Q: What does r²SCAN+rVV10 give for Y₃SbSe₂ (P3̄m1, No. 164)?
A: The plasma energy ħω_p is 4.18 eV, the Fermi velocity vF (rms) is 6.39 ×10⁵ m/s, the product of electrical resistivity ρ and carrier mean free path λ is 19.2 ×10⁻¹⁶ Ω m², the minimum plasma frequency is 3.72 eV, the max. plasma freq. is 4.39 eV and the product of resistivity and electron mean free path along the most favourable axis is 17.3 ×10⁻¹⁶ Ω m².

Task: estimate the r2SCAN meta-GGA result for LiIr3O8 (P21/c).
Answer: cell volume per atom 10 Å³ per atom

Q: What does r2SCAN meta-GGA give for La2YO3 (P-3m1)?
A: The EFG tensor eigenvalue Vzz for La is -7.68 ×10²¹ V/m², the asymmetry parameter η of the La EFG tensor is 0.00, the La quadrupolar coupling magnitude is 38.3 MHz, the La NQR frequency ν_NQR (highest line) is 8.20 MHz, the EFG tensor eigenvalue Vzz for Y is 5.33 ×10²¹ V/m² and the asymmetry parameter η of the Y EFG tensor is 0.00.

Task: estimate the r²SCAN+rVV10 result for La₄SnPTe₂ (P2/m, No. 10).
Answer: resistivity–mean free path product along the worst axis 34.8 ×10⁻¹⁶ Ω m²

Task: estimate the r2SCAN meta-GGA result for SrIrPdGaSn (P4/nmm, No. 129).
Answer: EFG tensor eigenvalue Vzz for Sn -5.25 ×10²¹ V/m² and asymmetry parameter η of the Sn EFG tensor 0.00

Task: estimate the r²SCAN+rVV10 shifted to the HSE06 gap result for Sc(NH₃)Br₃ (P1̄, No. 2).
Answer: n(589 nm) at 13° from the a axis 1.88, refractive index (589 nm, 39° from c) 1.90 and RI at 589 nm (vibration direction 50° from b) 1.95

Q: What does r2SCAN meta-GGA give for Ta₃GaSi (Cmmm, No. 65)?
A: The resistivity–mean free path product along the worst axis is 25.3 ×10⁻¹⁶ Ω m².

Q: What does r2SCAN meta-GGA give for Ag2AuIn (I4/mmm)?
A: The free-carrier plasma energy without interband screening is 8.31 eV, the lowest of the three principal unscreened plasma energies is 7.39 eV, the −ε1/ε2 at 633 nm is 1.4, the percentage of solar radiation absorbed by an opaque slab is 17 %, the VLT (10 nm film) is 26 % and the width of the hyperbolic frequency range is 0.00 eV.

Q: What does r2SCAN meta-GGA give for V12Au3Al (Pmmm)?
A: The formation enthalpy is -0.1 eV/atom.

Task: estimate the r2SCAN meta-GGA result for Pb₂GdAl₃O₈ (Pn3̄m, No. 224).
Answer: site-resolved magnetic moment (Gd) 6.86 μB

Task: estimate the r2SCAN meta-GGA result for CaLa2Ag2Al7 (R-3m).
Answer: theoretical band-gap energy 0.0 eV

Task: estimate the r2SCAN meta-GGA result for SrHgTi₂O₆ (C2/c, No. 15).
Answer: cell volume per atom 15 Å³ per atom

Task: estimate the r2SCAN meta-GGA result for AgZr₂F₁₁ (Ibam, No. 72).
Answer: nearest-neighbour Ag–F distance 1.92 angstrom and nearest-neighbour Zr–F distance 1.92 angstrom

Q: What does r2SCAN meta-GGA give for TiCuGaGe (P4/nmm, No. 129)?
A: The second-order elastic constant C11 is 214 GPa, the second-order elastic constant C12 is 101 GPa, the second-order elastic constant C13 is 76.2 GPa, the second-order elastic constant C33 is 184 GPa, the second-order elastic constant C44 is 74.9 GPa and the second-order elastic constant C66 is 107 GPa.

Q: What does r²SCAN shifted to the HSE06 gap give for LiYb2Cl5 (C2/c)?
A: The lowest photon energy with direct absorption coefficient α_dir ≥ 1 μm⁻¹ is 4.05 eV, the theoretical absorption onset energy minus bandgap is 0.26 eV, the lowest photon energy with direct absorption coefficient α_dir ≥ 10 μm⁻¹ is 4.46 eV, the absorption coefficient at 589 nm from direct transitions is 0.00 per μm and the limiting efficiency of a 0.5-micrometre-thick solar cell based on the direct absorption spectrum is 0.0 %.

Q: What does r²SCAN+rVV10 give for C₇H₅ClO₃ (P2₁/c, No. 14)?
A: The nearest-neighbour H–O distance is 0.99 angstrom, the nearest-neighbour C–H distance is 1.08 angstrom, the nearest-neighbour C–O distance is 1.25 angstrom, the NN C–C separation is 1.38 angstrom and the nearest-neighbour C–Cl distance is 1.73 angstrom.

Task: estimate the r²SCAN+rVV10 result for aminopyrine (P2₁, No. 4).
Answer: density of states effective mass for electrons 7.1 m_0, conduction band effective density of states Nc at 300 K 4.8e+20 per cm³, energy separation between the two lowest conduction bands 0.08 eV, effective mass of a hole (m*h) 11 m_0, hole density-of-states effective mass 10 m_0 and effective density of states in the valence band at 300 K 8.2e+20 per cm³

Q: What does r2SCAN meta-GGA give for Na3Ba(O2)4 (I4/mmm)?
A: The reflectance trough wavelength is 520 nm and the reflectance at the dip minimum is 2 %.

Task: estimate the r²SCAN+rVV10 result for Ga2Te2Se (Cc).
Answer: effective mass of electrons 0.25 m_0

Q: What does r²SCAN+rVV10 give for LuSI (Pmmn, No. 59)?
A: The hole mass along the a-axis is 0.30 m_0, the c-axis hole effective mass is 1.2 m_0 and the mh* (∥ b) is 1.2 m_0.

Q: What does r²SCAN shifted to the HSE06 gap give for ZrTi₂O₆ (Cm, No. 8)?
A: The lowest photon energy with direct absorption coefficient α_dir ≥ 1 μm⁻¹ is 4.96 eV, the theoretical absorption onset energy minus bandgap is 0.28 eV, the lowest photon energy with direct absorption coefficient α_dir ≥ 10 μm⁻¹ is 5.15 eV, the absorption coefficient at 589 nm from direct transitions is 0.00 per μm and the limiting efficiency of a 0.5-micrometre-thick solar cell based on the direct absorption spectrum is 0.0 %.

Task: estimate the r²SCAN+rVV10 shifted to the HSE06 gap result for RbPb₂Br₅ (I4/mcm, No. 140).
Answer: n(0) 2.18, electronic part of the relative permittivity (εel) 4.76, optical constant n at 589 nm 2.28, birefringence in the long-wavelength limit 0.072, Δn(589 nm) 0.086 and Abbe value 16

Task: estimate the r2SCAN meta-GGA result for BaPt₄Si₄ (I4/m, No. 87).
Answer: interband imaginary permittivity ε″ at 0.5 eV 21, interband imaginary permittivity ε″ at 0.75 eV 17, interband imaginary permittivity ε″ at 1 eV 13, interband imaginary permittivity ε″ at 1.25 eV 10, interband imaginary permittivity ε″ at 1.5 eV 11 and interband imaginary permittivity ε″ at 2 eV 11

Task: estimate the r2SCAN meta-GGA result for the 193Ir Mössbauer spectrum of Ti₂CoIrAs₂ (Pm, No. 6).
Answer: site-averaged isomer shift δIS (rel. to Ir metal) 0.65 mm/s